Relaxed structures from a DFT study of these cases:
- bulk tetragonal (P4mm) PbTiO3; stress-free
- bulk cubic perovskite SrRuO3; stress-free
- a shorted capacitor of tetragonal (P4mm) PbTiO3 (001) between RuO2-ended SrRuO3(001) electrodes; 17 cation planes thick, ending in PbO, cubic perovskite SrRuO3 strained to fit the film, abrupt single-domain model

They can include metastable forms, forms that only their symmetry keeps from distorting, and reference structures, such as a clean host or a free molecule. Many lattices were held, and may come from another functional. Learned potentials proposed many of the starting structures, and made any amorphous part.

A periodic stack of film and electrode (1 Ca, 36 O, 8 Pb, 4 Ru, 3 Sr and 8 Ti atoms), relaxed in r2SCAN+rVV10 with its third lattice vector free:
60
Lattice="3.8785 0 0 0 3.8785 0 0 0 48.3365" pbc="T T T"
Pb 0 0 0.107
O 1.939 0 1.806
O 0 1.939 1.806
Ti 1.939 1.939 2.014
O 1.939 1.939 3.84
Pb 0 0 4.123
O 1.939 0 5.834
O 0 1.939 5.834
Ti 1.939 1.939 6.061
O 1.939 1.939 7.885
Pb 0 0 8.166
O 1.939 0 9.879
O 0 1.939 9.879
Ti 1.939 1.939 10.107
O 1.939 1.939 11.932
Pb 0 0 12.213
O 1.939 0 13.927
O 0 1.939 13.927
Ti 1.939 1.939 14.155
O 1.939 1.939 15.98
Pb 0 0 16.261
O 1.939 0 17.976
O 0 1.939 17.976
Ti 1.939 1.939 18.205
O 1.939 1.939 20.03
Pb 0 0 20.31
O 1.939 0 22.024
O 0 1.939 22.024
Ti 1.939 1.939 22.254
O 1.939 1.939 24.079
Pb 0 0 24.36
O 1.939 0 26.073
O 0 1.939 26.073
Ti 1.939 1.939 26.301
O 1.939 1.939 28.128
Pb 0 0 28.423
O 1.939 0 30.149
O 0 1.939 30.149
Ti 1.939 1.939 30.333
O 1.939 1.939 32.124
Ca 0 0 32.481
O 1.939 0 34.008
O 0 1.939 34.008
Ru 1.939 1.939 34.152
O 1.939 1.939 36.141
Sr 0 0 36.236
O 1.939 0 38.138
O 0 1.939 38.138
Ru 1.939 1.939 38.166
O 1.939 1.939 40.149
Sr 0 0 40.189
O 1.939 0 42.14
O 0 1.939 42.14
Ru 1.939 1.939 42.178
O 1.939 1.939 44.14
Sr 0 0 44.231
O 1.939 0 46.111
O 0 1.939 46.111
Ru 1.939 1.939 46.225
O 1.939 1.939 48.166

A periodic stack of film and electrode (1 Ca, 36 O, 8 Pb, 4 Ru, 3 Sr and 8 Ti atoms), relaxed in r2SCAN+rVV10 with its third lattice vector free:
60
Lattice="3.8785 0 0 0 3.8785 0 0 0 48.3465" pbc="T T T"
Ca 0 0 0.286
O 1.939 0 1.779
O 0 1.939 1.779
Ti 1.939 1.939 2.013
O 1.939 1.939 3.853
Pb 0 0 4.141
O 1.939 0 5.853
O 0 1.939 5.853
Ti 1.939 1.939 6.075
O 1.939 1.939 7.904
Pb 0 0 8.183
O 1.939 0 9.903
O 0 1.939 9.903
Ti 1.939 1.939 10.129
O 1.939 1.939 11.956
Pb 0 0 12.233
O 1.939 0 13.954
O 0 1.939 13.954
Ti 1.939 1.939 14.182
O 1.939 1.939 16.008
Pb 0 0 16.285
O 1.939 0 18.006
O 0 1.939 18.006
Ti 1.939 1.939 18.233
O 1.939 1.939 20.06
Pb 0 0 20.336
O 1.939 0 22.058
O 0 1.939 22.058
Ti 1.939 1.939 22.286
O 1.939 1.939 24.113
Pb 0 0 24.388
O 1.939 0 26.109
O 0 1.939 26.109
Ti 1.939 1.939 26.336
O 1.939 1.939 28.165
Pb 0 0 28.441
O 1.939 0 30.154
O 0 1.939 30.154
Ti 1.939 1.939 30.372
O 1.939 1.939 32.21
Pb 0 0 32.496
O 1.939 0 34.206
O 0 1.939 34.206
Ru 1.939 1.939 34.311
O 1.939 1.939 36.294
Sr 0 0 36.386
O 1.939 0 38.296
O 0 1.939 38.296
Ru 1.939 1.939 38.329
O 1.939 1.939 40.312
Sr 0 0 40.352
O 1.939 0 42.307
O 0 1.939 42.307
Ru 1.939 1.939 42.344
O 1.939 1.939 44.307
Sr 0 0 44.397
O 1.939 0 46.301
O 0 1.939 46.301
Ru 1.939 1.939 46.391
O 1.939 1.939 48.286
